DFT results

When a Ga atom (bonded to 4 O; 3.04 Å from the defect) at an O vacancy (charge 0; the missing O was bonded to 3 Ga; nearest metals Ga at 1.6 Å, Ga at 1.7 Å, Ga at 2.1 Å, Zn at 2.8 Å and Ga at 3.0 Å) in amorphous Ga-Zn-O with Ga:Zn = 5:1 is calculated with HSE06 on r²SCAN geometries (remark: such values missed their lab check; a learned potential made the glass), the ⁷¹Ga QCC (C_Q) is 18.0 MHz.
When a Ga atom (bonded to 5 O; 3.61 Å from the defect) at an O vacancy (charge +2; the missing O was bonded to 3 In; nearest metals In at 2.4 Å, In at 2.6 Å, In at 2.8 Å, In at 2.8 Å and Ga at 2.9 Å) in amorphous In-Ga-O with In:Ga = 3:1 is calculated with r2SCAN (remark: such values missed their lab check; a learned potential made the glass; the sign means little, as η is near 1), the ⁷¹Ga QCC (C_Q) is 20.7 MHz and the ηQ is 1.
When a Ga atom (bonded to 5 O at 1.81 to 2.18 Å) in amorphous Ga2O3 (defect-free, quenched sample 8) is calculated with HSE06 on r²SCAN geometries (remark: such values missed their lab check; a learned potential made the glass), the ⁷¹Ga QCC (C_Q) is -13.9 MHz.
We ran HSE06 on r²SCAN geometries on a Ga atom (neighbours O at 1.81, 1.85 and 1.93 Å; H at 1.66 Å; nearest metal In at 3.16 Å; 1.66 Å from the defect) at an O vacancy holding one H (charge +1; as H on metal; the missing O was bonded to 2 In, 1 Ga and 1 Zn; nearest metals Ga at 1.9 Å, Zn at 2.1 Å, In at 2.3 Å, In at 2.7 Å and In at 3.2 Å) in amorphous mixed oxide of indium, gallium and zinc in the atomic proportions 3:2:1 (remark: such values missed their lab check; a learned potential made the glass) and found that its ⁷¹Ga QCC (C_Q) is -18.1 MHz and its ηQ is 0.71.